First-principles data

r2SCAN+SOC predicts that rhombohedral Hf2N7Ti5 (R-3m, No. 166) has a density of states N(E) averaged over approximately E_F ± 0.4 eV of 0.388 states/eV per atom. DFT (PBEsol) gives tetragonal Al3Cu3Se8Si (P-4, No. 81) a hole effective mass (harmonic mean over directions) of 0.528 m₀.